PdCu6Sn (P-6m2) / r²SCAN / imaginary part of the interband dielectric function at 3 eV 8.9 / imaginary part of the interband dielectric function at 5 eV 6.4
Ca3GaAl3 (C2/m) / r²SCAN / imaginary part of the interband dielectric function at 3 eV 11 / imaginary part of the interband dielectric function at 5 eV 4.8
Ta3Nb4Mo2 (C2/m) / r²SCAN / imaginary part of the interband dielectric function at 0.5 eV 103 / imaginary part of the interband dielectric function at 0.75 eV 35 / imaginary part of the interband dielectric function at 1 eV 20 / imaginary part of the interband dielectric function at 1.25 eV 16 / imaginary part of the interband dielectric function at 1.5 eV 17 / imaginary part of the interband dielectric function at 2 eV 21
RuRh (P-3m1) / r²SCAN / imaginary part of the interband dielectric function at 3 eV 27 / imaginary part of the interband dielectric function at 5 eV 6.5
AuSnTe4 (P2/m) / r²SCAN+rVV10 / imaginary part of the interband dielectric function at 3 eV 9.8 / imaginary part of the interband dielectric function at 5 eV 7.3
Au6ZnGa (P-1) / r²SCAN / imaginary part of the interband dielectric function at 0.5 eV 79 / imaginary part of the interband dielectric function at 0.75 eV 68 / imaginary part of the interband dielectric function at 1 eV 52 / imaginary part of the interband dielectric function at 1.25 eV 42 / imaginary part of the interband dielectric function at 1.5 eV 30 / imaginary part of the interband dielectric function at 2 eV 15
Pd3AuGa4 (R3) / r²SCAN / imaginary part of the interband dielectric function at 3 eV 15 / imaginary part of the interband dielectric function at 5 eV 7.1
BaSn2Ge2 (I4/mmm) / r²SCAN / imaginary part of the interband dielectric function at 0.5 eV 35 / imaginary part of the interband dielectric function at 0.75 eV 38 / imaginary part of the interband dielectric function at 1 eV 69 / imaginary part of the interband dielectric function at 1.25 eV 38 / imaginary part of the interband dielectric function at 1.5 eV 21 / imaginary part of the interband dielectric function at 2 eV 25
YRuCu (Cmcm) / r²SCAN / imaginary part of the interband dielectric function at 0.5 eV 54 / imaginary part of the interband dielectric function at 0.75 eV 35 / imaginary part of the interband dielectric function at 1 eV 33 / imaginary part of the interband dielectric function at 1.25 eV 38 / imaginary part of the interband dielectric function at 1.5 eV 31 / imaginary part of the interband dielectric function at 2 eV 19
MgZrRhZn (F-43m) / r²SCAN / imaginary part of the interband dielectric function at 0.5 eV 59 / imaginary part of the interband dielectric function at 0.75 eV 27 / imaginary part of the interband dielectric function at 1 eV 25 / imaginary part of the interband dielectric function at 1.25 eV 22 / imaginary part of the interband dielectric function at 1.5 eV 15 / imaginary part of the interband dielectric function at 2 eV 15
BaMgInAl2 (Imm2) / r²SCAN / imaginary part of the interband dielectric function at 0.5 eV 29 / imaginary part of the interband dielectric function at 0.75 eV 31 / imaginary part of the interband dielectric function at 1 eV 26 / imaginary part of the interband dielectric function at 1.25 eV 23 / imaginary part of the interband dielectric function at 1.5 eV 21 / imaginary part of the interband dielectric function at 2 eV 26
YMgPt4Al2 (R-3m) / r²SCAN / imaginary part of the interband dielectric function at 0.5 eV 62 / imaginary part of the interband dielectric function at 0.75 eV 55 / imaginary part of the interband dielectric function at 1 eV 46 / imaginary part of the interband dielectric function at 1.25 eV 41 / imaginary part of the interband dielectric function at 1.5 eV 30 / imaginary part of the interband dielectric function at 2 eV 18